Task: estimate the LDA result for Y-doped tetragonal (P42/nmc) HfO2 with Y on 12.5% of cation sites and compensating vacancies on 3.12% of O sites (film constrained in plane to the (001) net of the polar phase, biaxially strained by -2%, own lowest-energy orientation, alloy modeled by one Hf28Y4O62 SQS) (remark: not checked against measurements; the tetragonal cell is distorted, and is tetragonal only on average).
Answer: shortest edge of the pseudocubic cell 4.916 Å, middle edge of the pseudocubic cell 5.084 Å and longest edge of the pseudocubic cell 5.111 Å

Task: estimate the HSE result for Ho-doped tetragonal (P42/nmc) Hf0.5Zr0.5O2 with Ho on 12.5% of cation sites and compensating vacancies on 3.12% of O sites (zero stress, one Hf14Zr14Ho4O62 special quasirandom structure (SQS)) (remark: not checked against measurements; the tetragonal cell is distorted, and is tetragonal only on average).
Answer: shortest edge of the pseudocubic cell 5.115 Å, middle edge of the pseudocubic cell 5.117 Å and longest edge of the pseudocubic cell 5.164 Å